compound & system & method & remark & BE(Ir 4f7/2) relative to the Fermi edge with single-line experimental calibration [eV] & Ir 4f7/2 relative binding energy (substrate line set to zero) [eV] \\
\hline
Ir(111) with one fcc-bound O atom per four top-layer Ir atoms (2×2 periodicity) & surface Ir atom (bonded to H and 9 Ir; 1.2 Å below the adsorbate-free surface's top heavy atom) beside reacted AlH3(NMe3) (split into C3H11AlN (on Ir and O) and H (on Ir)), adsorbed at a surface density of 0.98 × 10¹⁴ per cm² & PBEsol ΔSCF on r2SCAN+rVV10 geometries & its lab check passed, but had no case like this; other products may be lower & 60.43 & -0.38 \\